Computed values

## BiSbS₂Br₂ (P1̄)
r2SCAN+D3(BJ) results
volume: 27.7 Å³ per atom